First-principles data

We ran r2SCANh on ordered Sc₀.₅Al₀.₅N [P3m1] and found that its calculated smallest direct gap is 3.936 eV.

When CaO₆SrZr₂ [Cmmm] is calculated with DFT (r2SCAN), the density is 4.963 g/cm³, the mean distance to the nearest neighbour is 2.179 Å, the lattice constant a is 8.049 Å, the lattice constant b is 8.118 Å, the lattice constant c is 4.160 Å and the mean distance from the Sr site to its 8 nearest neighbours is 2.713 Å.

We ran MS2 on Al₄As₂PSb [Pm] ((010) in-plane biaxial strain of -2.25%) and found that its calculated band gap is 1.16 eV.

We ran PET-OMat-S (machine-learned potential) on GeHfNbSi [Pmmm] and found that its volume is 17.5 Å³/atom.

When ordered AlP₀.₅As₀.₅ [R3m] is calculated with DFT (PBE) (remark: doubtful: it includes the strain energy of another functional's geometry), the energy of formation is -0.55 eV/atom.

When AlLuO₈Ta₂ [P2] is calculated with DFT (PBE), the mean distance from the Al site to its 6 nearest neighbours is 1.982 Å.

We ran EAM (force field) on CoFe₆Pt [P4/mmm] and found that its elastic constant C44 is 129.7 GPa.

When ordered CrCl₁.₅I₁.₅ [Amm2] is calculated with DFT (PBE), the net moment is 0.75 μB/atom.